orthorhombic TlCoUSe3 (thallium cobalt uranium selenide) in #63 | r²SCAN+rVV10 | field gradient Vzz (Tl) 2.59 ×10²¹ V/m² | field gradient's asymmetry (Tl) 0.23 | field gradient Vzz (Co) 2.96 ×10²¹ V/m² | field gradient's asymmetry (Co) 0.18 | quadrupole coupling size (Co) 30.1 MHz | highest NQR line (Co) 6.42 MHz
Mg2Rh4Zn3 in C2/m | r2SCAN meta-GGA | field gradient Vzz (Mg) 0.77 ×10²¹ V/m² | field gradient's asymmetry (Mg) 0.49 | quadrupole coupling size (Mg) 3.72 MHz | highest NQR line (Mg) 1.07 MHz
triclinic C13H12Cl2FeN3O3 in #2 | r²SCAN+rVV10 | field gradient Vzz (Fe) -4.50 ×10²¹ V/m² | field gradient's asymmetry (Fe) 0.91
Cd2OBrF in C2/m | r2SCAN meta-GGA | field gradient Vzz (O) -3.23 ×10²¹ V/m² | field gradient's asymmetry (O) 0.86 | quadrupole coupling size (O) 2.00 MHz | highest NQR line (O) 0.542 MHz | field gradient Vzz (Br) -5.47 ×10²¹ V/m² | field gradient's asymmetry (Br) 0.74
monoclinic Rb2UO2Se2 in #12 | r²SCAN+rVV10 | field gradient Vzz (O) 0.82 ×10²¹ V/m² | field gradient's asymmetry (O) 0.67 | quadrupole coupling size (O) 0.505 MHz | highest NQR line (O) 0.141 MHz | field gradient Vzz (Se) -11.3 ×10²¹ V/m² | field gradient's asymmetry (Se) 0.09
Ti2(PO4)3 in R-3c | r2SCAN meta-GGA | field gradient Vzz (Ti) 0.62 ×10²¹ V/m² | field gradient's asymmetry (Ti) 0.00 | quadrupole coupling size (Ti) 3.69 MHz | highest NQR line (Ti) 0.790 MHz | field gradient Vzz (P) 0.66 ×10²¹ V/m² | field gradient's asymmetry (P) 0.04
monoclinic K2CaZn2Se4 (potassium calcium zinc selenide) in #12 | r²SCAN+rVV10 | field gradient Vzz (K) -0.38 ×10²¹ V/m² | field gradient's asymmetry (K) 0.17 | quadrupole coupling size (K) 0.558 MHz | highest NQR line (K) 0.280 MHz | field gradient Vzz (Ca) 3.36 ×10²¹ V/m² | field gradient's asymmetry (Ca) 0.02
La4FeAl in P-1 | r2SCAN meta-GGA | field gradient Vzz (Fe) 1.56 ×10²¹ V/m² | field gradient's asymmetry (Fe) 0.82 | field gradient Vzz (Al) -1.14 ×10²¹ V/m² | field gradient's asymmetry (Al) 0.13 | quadrupole coupling size (Al) 4.05 MHz | highest NQR line (Al) 1.21 MHz
Cs2NaSbF6 in R-3m | r2SCAN meta-GGA | field gradient Vzz (Na) 0.47 ×10²¹ V/m² | field gradient's asymmetry (Na) 0.00 | quadrupole coupling size (Na) 1.18 MHz | highest NQR line (Na) 0.590 MHz
monoclinic Ge2SbS3 in #11 | r²SCAN+rVV10 | field gradient Vzz (Sb) -39.4 ×10²¹ V/m² | field gradient's asymmetry (Sb) 0.27 | quadrupole coupling size (Sb) 517 MHz | highest NQR line (Sb) 153 MHz
tetragonal double perovskite Sr2CdWO6 | r2SCAN meta-GGA | field gradient Vzz (Sr) -8.50 ×10²¹ V/m² | field gradient's asymmetry (Sr) 0.00 | quadrupole coupling size (Sr) 62.7 MHz | highest NQR line (Sr) 10.4 MHz | field gradient Vzz (Cd) -0.39 ×10²¹ V/m² | field gradient's asymmetry (Cd) 0.00
BaB4Se7 in Pmn21 | r2SCAN meta-GGA | field gradient Vzz (Ba) 2.01 ×10²¹ V/m² | field gradient's asymmetry (Ba) 0.18 | quadrupole coupling size (Ba) 11.5 MHz | highest NQR line (Ba) 5.77 MHz
monoclinic Na2Cr2PaS6 (sodium chromium protactinium sulfide) in #12 | r2SCAN meta-GGA | field gradient Vzz (Na) -0.54 ×10²¹ V/m² | field gradient's asymmetry (Na) 0.13 | quadrupole coupling size (Na) 1.36 MHz | highest NQR line (Na) 0.683 MHz | field gradient Vzz (Cr) -1.27 ×10²¹ V/m² | field gradient's asymmetry (Cr) 0.32
K2NaTlF6 in Fm-3m | r2SCAN meta-GGA | field gradient Vzz (K) 0.00 ×10²¹ V/m² | field gradient Vzz (Na) 0.00 ×10²¹ V/m² | field gradient Vzz (Tl) 0.00 ×10²¹ V/m² | field gradient Vzz (F) 8.26 ×10²¹ V/m² | field gradient's asymmetry (F) 0.00
monoclinic YMnInTe3 (yttrium manganese indium telluride) in #11 | r²SCAN+rVV10 | field gradient Vzz (Y) 1.03 ×10²¹ V/m² | field gradient's asymmetry (Y) 0.23 | field gradient Vzz (Mn) 0.85 ×10²¹ V/m² | field gradient's asymmetry (Mn) 0.49 | quadrupole coupling size (Mn) 6.81 MHz | highest NQR line (Mn) 1.96 MHz
Y2Au3Zn in Fmmm | r2SCAN meta-GGA | field gradient Vzz (Zn) 11.5 ×10²¹ V/m² | field gradient's asymmetry (Zn) 0.04 | quadrupole coupling size (Zn) 34.0 MHz | highest NQR line (Zn) 10.2 MHz